Calculated properties

When double perovskite TaInSr2O6 is calculated with DD-r²SCANH with spin-orbit coupling, the E_g^dir − E_g (DD-r2SCANH) is 0.11 eV.